- N_O defect in a-Ga-Zn-O (Ga/Zn = 5/1), mean over 4 sites with 2 Ga + 1 Zn around the replaced O: DFT-HSE06 (remark: a learned potential made the glass; not checked against measurements, and a related check on crystals missed; the sites that gave a value needn't be typical) reaction energy for filling the oxygen vacancy with ½N2 (charge state +2 → -1, Fermi level at the CBM, negative if favorable) -1.85 eV